First-principles data

Ta3NbAs4O4 (space group P1) | BEEF-vdW | electronic density of states near the Fermi level (within about 0.4 eV): 0.401 states/eV per atom
ScAgIn (space group No. 38) | SOGGA | electronic density of states near the Fermi level (within about 0.4 eV): 0.696 states/eV per atom
fluorite-type PtAl2 (space group Fm-3m) | DFT-HSE06 (remark: doubtful) | electronic density of states near the Fermi level (within about 0.4 eV): 0.279 states/eV per atom
Mo2InGaO8 (space group Imm2) | rVV10 | electronic density of states near the Fermi level (within about 0.4 eV): 0.341 states/eV per atom | spin polarization near the Fermi level: 46.69 % | maximum local spin moment: 1.163 μB
Pd$_{4}$S (space group No. 114) | DFT-r2SCAN | electronic density of states near the Fermi level (within about 0.4 eV): 0.570 states/eV per atom
Ga$_{3}$Al$_{2}$Bi$_{5}$ (space group No. 5) | DFT-HSE06 | electronic density of states near the Fermi level (within about 0.4 eV): 0.039 states/eV per atom
CuNb2S6 (space group P-1) | DFT-r2SCAN | electronic density of states near the Fermi level (within about 0.4 eV): 0.274 states/eV per atom | max. Γ phonon freq. (computed cell): 427.2 cm-1
ZrTi$_{2}$CuIn$_{2}$ (space group No. 139) | BEEF-vdW | electronic density of states near the Fermi level (within about 0.4 eV): 1.019 states/eV per atom
InGa$_{2}$N$_{2}$Sb (space group No. 1) | DFT-HSE06 | electronic density of states near the Fermi level (within about 0.4 eV): 0.142 states/eV per atom
W3Zn2CdGe6 (space group Fmmm) | HSE12 | electronic density of states near the Fermi level (within about 0.4 eV): 0.433 states/eV per atom
MgSn2Bi2 (space group Cmc21) | DFT-PBEsol (remark: doubtful) | electronic density of states near the Fermi level (within about 0.4 eV): 0.436 states/eV per atom
MgPt$_{2}$Zn$_{3}$ (space group No. 65) | WC | electronic density of states near the Fermi level (within about 0.4 eV): 0.325 states/eV per atom